Simulation summary

| formula | space group | case | theory | remark | relative energy vs. I-4 ordering [meV atom⁻¹] |
|---|---|---|---|---|---|
| MgAg2SnTe4 | Aem2 | - | PBE0-1/3 | doubtful: it includes the strain energy of another functional's geometry | 8.130 |
| Ag2CuPS4 | Aem2 | - | LDA | doubtful: it includes the strain energy of another functional's geometry | 3.138 |
| orthorhombic LiAgScAlSe4 | Ama2 | - | optB86b-vdW | doubtful: it includes the strain energy of another functional's geometry | 67.70 |
| SnGe2C4Si | Ama2 | - | PET-OMAD-S (machine-learned potential) | - | 24.12 |
| orthorhombic CuAgAl2Te4 | Ama2 | - | MS2 | doubtful: it includes the strain energy of another functional's geometry | 62.32 |
| orthorhombic ordered HgSn0.5Si0.5P2 | Fmm2 | - | CAM-B3LYP | doubtful: it includes the strain energy of another functional's geometry | 51.96 |
| orthorhombic Ag2ZnAlTe4 | Fmm2 | - | PET-OMat-S (machine-learned potential) | - | -7.238 |
| orthorhombic BeCu2SnSe4 | Fmm2 | - | HSE06 | doubtful: it includes the strain energy of another functional's geometry | 16.81 |
| MgCdGe2As4 | P1 | - | PBEsol | - | 0.302 |
| orthorhombic BeZnSnGeP4 | Ama2 | - | vdW-DF2 | doubtful: it includes the strain energy of another functional's geometry | 26.29 |
| orthorhombic ordered Cd0.25Hg0.25Zn0.5S | Fmm2 | - | PBEsol | - | 10.67 |
| orthorhombic ordered CdSn0.5Si0.5As2 | Aem2 | - | SCAN | doubtful: it includes the strain energy of another functional's geometry | 22.33 |
| CdSnZn2Te4 | Ama2 | - | PBEsol | - | 2.512 |
| orthorhombic LiGaSnSe4 | Aem2 | - | TPSS | doubtful: it includes the strain energy of another functional's geometry | 43.04 |
| monoclinic ordered Sn0.125Ge0.125Si0.75 | C2 | ordered C2 structure | rev-vdW-DF2 | doubtful: it includes the strain energy of another functional's geometry | -1.930 |
| orthorhombic BeAg2GeSe4 | Fmm2 | - | MACE-MPA-0 (machine-learned potential) | - | 37.89 |